DFT results

Calculations on hexagonal In3Ti5 [P63/mcm] with r2SCAN meta-GGA yield a density of states N(E) averaged over approximately E_F ± 0.4 eV of 1.077 states/eV per atom.
With r2SCAN meta-GGA, we obtain for Y substituting for Ti in TiAu2 [I4/mmm] (1 in 9) a unit cell dimension a of 3.468 Å, a unit-cell parameter c of 8.632 Å, a mean dopant-site bond length (CN = 10) of 2.890 Å and a relative change in volume per atom of 2.549 %.
With DFT (PBEsol), we obtain for rhombohedral VTa6C7 [R-3m] a bulk modulus of 338 GPa.
With r2SCAN meta-GGA, we obtain for a 2D sheet of trigonal NiSe2 (nickel diselenide) [P-3m1] (layer count 1) an electron affinity (EA) of 4.97 eV.
With r2SCAN+D3(BJ)-ATM, we obtain for the (001) surface of K2TlCl3 [Immm] (13.3 Å film) a surface energy of 0.35 J/m2.
Calculations on a Nb-for-Mo substitution (NbMo) (site 1 of 2) in monoclinic ordered W0.5Mo0.5S2 [Cm] (1/6 substitution) with r2SCAN+D3(BJ) (remark: doubtful) yield a net μ_spin per cell of 0.120 μB and a largest local spin magnetic moment μ_spin of 0.026 μB.
Calculations on tetragonal Pt2CoW [I4/mmm] with EAM (force field) (remark: without LO-TO splitting) yield an ω_max(Γ) of 210 cm⁻¹.
Calculations on trigonal Nb2CSe2 [P-3m1] with vdW-DF-C09 yield a formation energy from the elements of -0.90 eV atom⁻¹.
Calculations on a Nb-for-Al substitution (NbAl) in rhombohedral perovskite LAO (1/8 substitution) with DFT (PBEsol) yield a net μ_spin per cell of 2 μB and a largest local spin magnetic moment μ_spin of 0.801 μB.
Calculations on the tetragonal AlMo4Nb5 (110) surface [P4/mmm] (thickness t = 6.9 Å) with r2SCAN meta-GGA yield a density of states N(E) averaged over approximately E_F ± 0.2 eV of 0.957 states/eV per atom.
With r2SCAN+SOC, we obtain for a neutral vacant Au site (VAu) (12-fold site) in tetragonal Ga2AgAu7Sb2 [I4/mmm] (24 atoms/cell) a density of states N(E) averaged over approximately E_F ± 0.4 eV of 0.399 states/eV per atom.
Calculations on hexagonal Fe5Ge3 [P63/mcm] with optB86b-vdW yield a density of states N(E) averaged over approximately E_F ± 0.4 eV of 0.974 states/eV per atom, a spin polarization ratio near the Fermi energy of -58.71 % and a largest local spin magnetic moment μ_spin of 2.302 μB. In the lab, Fe5Ge3 (B8_2, P63/mmc) shows an ordered moment of 1.3 μB (for Fe, 0 K, 2a site).